Calculated properties

[r2SCAN+rVV10] hydroxyl-covered monoclinic HfO2(-111) with OH densities of 2.3 nm⁻² (terminal) and 2.3 nm⁻² (bridging), I atom (bonded to Si, and to Hf of the surface) of intact adsorbed SiI4, surface coverage 0.76 nm⁻² (remark: partly dissociated, with a bond stretched by over 18%; at best metastable, as a reacted form is lower): iodine–silicon bond length = 2.61 Å, r(I_ads–Hf_surf) = 3.23 Å, height above the topmost non-hydrogen atom of the adsorbate-free surface = 1.3 Å
[DFT-PBEsol] Ir (space group Fm-3m), adsorbed atomic N on the (111) surface, unreconstructed, with the B step (close-packed, with a triangular microfacet), on the vicinal (332) surface with terraces 12.5 Å wide, one N per 8.1 Å of step, with N at the step, in an fcc hollow, bonded to 2 Ir of the terrace and 1 Ir of the step's foot (remark: not checked against measurements; on a coarse k-mesh; may be a saddle): energy above the most favorable binding site at the step = 1.04 eV
[DD-PBE0 on HSE06 geometries] low quartz (SiO2), substitutional Mg on the Si site adjacent to an interstitial Cu atom, charge +2, spin 3/2, about C1 symmetry, nucleus: O with 1 Si at 1.62 Å, 1 Mg at 1.91 Å and 1 Cu at 1.92 Å, 3.24 Å from the atom with the most spin (remark: the sign means little, as η is near 1): ¹⁷O quadrupolar coupling constant CQ = -3.65 MHz
[HSE06-D3(BJ)//r2SCAN+rVV10] hydroxylated rutile SnO2(110), with 4.7 terminal OH and 4.7 bridging OH per nm², etch step *Sn + *OH + HBr(g) → *Sn-Br + H2O(g) (HBr turning OH into H2O), 1.29 nm² cell (remark: sensitive to the slab's thickness): theoretical HOMO–LUMO gap of the thin slab before the step, including surface states = 3.36 eV, slab HOMO energy vs. vacuum before the reaction step = -8.41 eV, position of the slab's lowest empty level prior to reaction, with the vacuum level set to zero = -5.05 eV, theoretical post-step slab gap (thin slab, incl. surface states, free of gaseous products) = 2.77 eV, E_HOMO − E_vac of the slab (after the step, any gaseous product desorbed) = -8.01 eV, E_LUMO − E_vac of the slab (after the step, any gaseous product desorbed) = -5.24 eV
[r2SCAN+rVV10] hydroxylated α-Al2O3(1-102), with 4.1 terminal OH and 4.1 bridging OH per nm², after adsorbing 6.6 HCl per nm², reaction HCl(g) → HCl(surface, split or whole), 1.22 nm² surface cell (remark: not checked against measurements; a rebuilt layer, which a real surface needn't reach; the starting surface has a lower form): coverage-averaged reaction energy, 0 → this coverage = -1.44 eV, average reaction energy from 4.9 per nm² to this coverage = -0.41 eV
[ωB97M-V/SMD//B3LYP-D4] the first intermediate in the aqueous cleavage of the B-O bond of B(OH)2-OSi(OH)3 (a cluster model of borosilicate glass) by acid hydrolysis with H3O⁺, 2 further explicit waters, etchant at 1 mol/L, associative path; at this point: adduct: Wiberg bond order between the central B and the leaving O = 0.84, IAO-derived charge of the boron center = 0.93 e, partial charge on the leaving oxygen from intrinsic atomic orbital analysis = -0.89 e
[DFT-r2SCAN] indium zinc oxide (amorphous, 2 In per 1 Zn), 11 O atoms (those within 4 Å of the defect) at an O vacancy (charge +2; the missing O was bonded to 3 In; nearest metals In at 2.4 Å, In at 2.5 Å, Zn at 2.8 Å, In at 3.2 Å and In at 3.4 Å) (remark: not checked against measurements; a learned potential made the glass; without the cell's charged background, about 0.2 eV higher per unit of positive charge): mean O 1s binding energy shift in the initial-state approximation, relative to the same atoms without the defect = 0.23 eV
[HSE06+D3(BJ)] interstitially incorporated H close to where an amorphous HfO2 film meets a single layer of WSe2, 5.3 Å from interface 1 in a-HfO2, bonded to 1 O for q = +1 and to 3 Hf for q = -1 (remark: one site in one model; this method missed its lab check): isotropic 1H hyperfine splitting constant of the atom bearing the most spin density, in the 0 charge state = 1269.9 MHz
[r2SCAN+rVV10] clean GaAs(001)-c(4×4)β, reaction As(CH3)3(g) → As(CH3)2* + CH3* (dissociative adsorption) at the two atoms of one dimer (bare As and bare As), the dimer is the middle one of its block, 1.28 nm² cell: ZPE contribution to the adsorption energy of the precursor state before reaction = 0.03 eV
[harmonic transition-state theory on r2SCAN+rVV10//rev-vdW-DF2] the reaction SiH3Cl* → SiH3* + Cl* on Si-terminated tetragonal MoSi2(112) precovered with 1.8 C6H6 per nm², 1.65 nm² cell (remark: the same calculation in rev-vdW-DF2 missed its lab check on clean surfaces' barriers; an adsorbed state may be short-lived): log10 of the reverse rate coefficient in s⁻¹ per surface site at 300 °C, for unit coverages of the reacting species = -1.7
[r2SCAN on HSE06 geometries] 4H-SiC (space group P63mc, No. 186), substitutional N on the C site adjacent to Si on the C site, 4H polytype, charge 0, spin 1/2, on the hexagonal site of C and the quasi-cubic site of C, about Cs symmetry, nucleus: N with 4 Si at 1.88 to 1.91 Å, part of the defect, 1.91 Å from the atom with the most spin (remark: this charge is never the stable one): ¹⁴N nuclear quadrupole coupling constant = -0.88 MHz, integrated spin magnetization in the atom's Voronoi volume = 0.062 electrons
[optB88-vdW//rev-vdW-DF2] F atom on the mixed Al/Ir-terminated IrAl(110) surface carrying 15.6 extra Al per nm², surface cell area 1.02 nm² (remark: the same calculation in rev-vdW-DF2 missed its lab check on clean surfaces; the surface itself rearranges): adsorption energy E_ads (negative = bound) = -5.60 eV, change in adsorption energy relative to the clean surface (positive = weaker binding) = -1.01 eV
[r2SCAN+rVV10] a shorted capacitor of polar (Pca21) Hf0.5Zr0.5O2 (001) between Mo(110) electrodes, 8 cation planes thick, ordered alloy, bcc Mo strained to fit the film, abrupt single-domain model, polarization counted from cubic fluorite, with Ru in place of the metal of the electrode's first plane at its top interface, polarized toward the top interface, planes counted from the interface that the polarization points away from (remark: not checked against measurements; an electrode reconstructed): out-of-plane polar cation–anion displacement in cation layer 2 = 0.31 Å, out-of-plane polar cation–anion displacement in cation layer 3 = 0.32 Å, out-of-plane polar cation–anion displacement in cation layer 4 = 0.33 Å, out-of-plane polar cation–anion displacement in cation layer 5 = 0.33 Å, out-of-plane polar cation–anion displacement in cation layer 6 = 0.34 Å, out-of-plane polar cation–anion displacement in cation layer 7 = 0.35 Å
[DFT-r2SCAN] non-crystalline In–Ga–Zn oxide with [In]:[Ga]:[Zn] = 1:3:6, O atom (bonded to 1 In, 1 Ga and 1 Zn at 1.82 to 2.21 Å), no defects, quench #6 (remark: such values missed their lab check; a learned potential made the glass): ¹⁷O quadrupolar coupling constant C_Q = 3.63 MHz, η (EFG) = 0.37
[DFT-r2SCAN] indium zinc oxide (amorphous, 1 In per 2 Zn), Zn atom (bonded to 4 O at 1.93 to 2.09 Å) (the lower in coupling of 2 such), no defects, quench #4 (remark: such values missed their lab check; a learned potential made the glass; the sign means little, as η is near 1): C_Q (e²qQ/h) of ⁶⁷Zn = -21.7 MHz, η (EFG) = 0.98
[rev-vdW-DF2//r2SCAN+rVV10] Br-covered Rh(100) at a coverage of 0.9 Br atoms/nm², starting from the clean surface, removal of one surface atom as Rh(g), 1.15 nm² surface cell (remark: not checked against measurements; an upper bound): ΔE_removal at the most favorable site found, with any ligands drawn from the surface = 6.68 eV